Si<sub>5</sub>C in P-4m2, S<sub>C</sub>, 1 in 8 | DFT (PBEsol) | substitution energy: -0.79 eV
Ga<sub>2</sub>Te<sub>5</sub> in I4/m | r2SCAN meta-GGA | lattice constant a: 8.145 Å | lattice constant c: 6.916 Å; vs lab value: a = 7.913, c = 6.848 Å (tetragonal)
SrPd<sub>6</sub>Si<sub>4</sub> in P-6m2, Pt<sub>Pd</sub> (12-fold site), 1 in 18 | r2SCAN+SOC (remark: doubtful: it includes the strain energy of another functional's geometry) | substitution energy: -0.23 eV
TaV<sub>4</sub>Pd in Cmmm | optPBE-vdW | calculated band gap: 0.00 eV